{"formula": "orthorhombic RuIr3", "sg": "No. 69", "xc": "PBEsol+DMFT", "calculated band-gap energy [eV]": 0.00}
{"formula": "hexagonal PtCu3", "sg": "No. 194", "observed": "PtCu3 (disordered fcc (A1), Fm-3m): band gap 0 eV (metallic, no gap)", "xc": "hybrid DFT (HSE06)", "calculated band-gap energy [eV]": 0.00}
{"formula": "triclinic AgAl7", "sg": "No. 2", "xc": "HISS", "calculated band-gap energy [eV]": 0.00}
{"formula": "trigonal HgAlSBr", "sg": "No. 156", "xc": "DFT (LDA)", "calculated band-gap energy [eV]": 1.24}